{"compound": "CaLaMg4As4", "space_group": "C2/m, no. 12", "method": "GGA-PBEsol", "ΔE_f [eV/atom]": -0.93}
{"compound": "Sr2SH2", "space_group": "I4/mmm, no. 139", "method": "r²SCAN", "ΔE_f [eV/atom]": -1.31}
{"compound": "Ta2Nb3Bi", "space_group": "Amm2, no. 38", "method": "LDA", "remark": "doubtful: it includes the strain energy of another functional's geometry", "ΔE_f [eV/atom]": 0.13}
{"compound": "Cs2RbInF4", "space_group": "P2/m, no. 10", "method": "r²SCAN", "ΔE_f [eV/atom]": -2.54}
{"compound": "Pb3GeSi10", "space_group": "R3m, no. 160", "method": "r²SCAN", "ΔE_f [eV/atom]": 0.25}
{"compound": "Zr2TiSe3Te3", "space_group": "P3m1, no. 156", "method": "LDA", "ΔE_f [eV/atom]": -1.10}
{"compound": "Cd2Pt3Si", "space_group": "R-3m, no. 166", "method": "r²SCAN", "ΔE_f [eV/atom]": -0.53}
{"compound": "KSc2NbO6", "space_group": "C2/m, no. 12", "method": "GGA-PBEsol", "ΔE_f [eV/atom]": -2.98}
{"compound": "SbGa2NAs2", "space_group": "Imm2, no. 44", "method": "r²SCAN", "ΔE_f [eV/atom]": 0.07}
{"compound": "YPdAgGe2", "space_group": "I-4m2, no. 119", "method": "BEEF-vdW", "ΔE_f [eV/atom]": -0.51}
{"compound": "YScInN3", "space_group": "P3m1, no. 156", "method": "GGA-PBEsol", "ΔE_f [eV/atom]": -1.25}
{"compound": "In4AsSb3", "space_group": "Pmm2, no. 25", "method": "GGA-PBEsol", "ΔE_f [eV/atom]": -0.09}
{"compound": "ZrV3B4", "space_group": "Pmm2, no. 25", "method": "LAK", "remark": "doubtful: it includes the strain energy of another functional's geometry", "ΔE_f [eV/atom]": -0.77}
{"compound": "NiAs-type chromium(II) selenide", "method": "r²SCAN", "remark": "not the ground state", "ΔE_f [eV/atom]": -0.69}
{"compound": "AuCuGaAl", "space_group": "Cmme, no. 67", "method": "r²SCAN", "ΔE_f [eV/atom]": -0.11}
{"compound": "BaCu2B2", "space_group": "I4/mmm", "method": "MACE-MPA-0 (machine-learned potential)", "ΔE_f [eV/atom]": 0.31}